First-principles data

formula & case & method & remark & barrier height from the adsorbed reactant to the transition state [eV] \\
\hline
reaction Ru(PhEt)(chd)* → Ru(cyclo[CH2CHCHCHCHCH])(PhEt)* + H* on Ru(0001) precovered with 7.5 CO per nm² & 1.59 nm² cell, PhEt: ethylbenzene, chd: 1,3-cyclohexadiene & RPBE//rev-vdW-DF2 & the reactant is unbound in this method, so this means little; the top lies below the separated reactants or products & -0.68 \\
reaction Rh(MeCp)* → Rh* + (MeCp)* on Rh(100) & - & rev-vdW-DF2 & this method missed its lab check; a ligand is bound by another atom than usual; an adsorbate's ring lies on the surface, and has nearly left its metal & 0.19 \\